The reaction [C4H12NSi]* + Ru(acac)2(CO)2 → [C4H12NSi]Ru(acac)2(CO)* + CO (Ru(acac)2(CO)2 = bis(acetylacetonato)dicarbonylruthenium) at a full inhibitor layer of bis(dimethylamino)dimethylsilane (bound by SiMe2(NMe2)2 + H* → SiC4H12N* + C2H7N; 2.1 per nm²) on amorphous SiO2 film surface with an areal OH density of 4.1/nm² (at a gas pressure of 10 Pa, in a 1.45 nm² simulation cell) was studied in transition-state theory on ωB97M-V//r2SCAN+rVV10 (remark: not checked against measurements; one patch of a glass that a learned potential made; the slab has a lower form; with estimated vibrations), where its kB T² d ln k/dT for the reaction from the adsorbed state at 250 °C equals 1.81 eV, its log10[k(250 °C)/s⁻¹] for the adsorbed precursor state reacting equals -6.4, its log10 of the reverse rate constant in s⁻¹ at 250 °C equals 0.1 and its decadic logarithm of the reaction probability per incident molecule at 250 °C equals -17.8.